Computed values

We ran transition-state theory on rev-vdW-DF2//r2SCAN+rVV10 on the reaction O-Ta(NMe2)4* + H → O-Ta(NMe2)3* + HNMe2 (ligand's removal by a hydrogen atom; following O-H* + Ta(NMe2)5 → O-Ta(NMe2)4* + HNMe2; the grafted Ta is bonded to one O of the surface) on hydroxylated α-cristobalite SiO₂(101) with 4.9 single silanols per nm² (1.63 nm² supercell) (remark: not checked against measurements; an electron probably moves on adsorption; the surface has already gained unpaired spins) and found that its log k (base 10, s⁻¹) referenced to the adsorbed state, T = 100 °C is 9.1, its log k (base 10, s⁻¹) referenced to the adsorbed state, T = 200 °C is 10.0, its log k (base 10, s⁻¹) referenced to the adsorbed state, T = 300 °C is 10.6 and its log k (base 10, s⁻¹) referenced to the adsorbed state, T = 400 °C is 11.0.
When an O atom (bonded to 2 Ga and 1 Zn; 3.93 Å from the defect) at interstitial H (charge +1; as a hydroxyl; nearest metals Ga at 2.3 Å, Ga at 2.3 Å, Zn at 2.5 Å, In at 2.9 Å and In at 3.0 Å) in low-density a-InGaZnO₄ model with ρ = 5.53 g·cm⁻³ is calculated with HSE06 on r2SCAN geometries (remark: such values missed their lab check; a learned potential made the glass; includes a lasting rearrangement of the glass), the C_Q (e²qQ/h) of ¹⁷O is 4.84 MHz.